reaction MoH2Cp2* → MoHCp2* + H* on Mo(110) precovered with 10.3 CO per nm², A = 1.75 nm² | rev-vdW-DF2 | stretched Mo-H bond length in the TS geometry (bond breaking) 2.46 Å | imaginary frequency of the transition state (magnitude, rigid slab) 431 1/cm | net charge on the adsorbate at the saddle point (Bader partitioning) -0.33 e | ΔZPE‡ (forward) 0.04 eV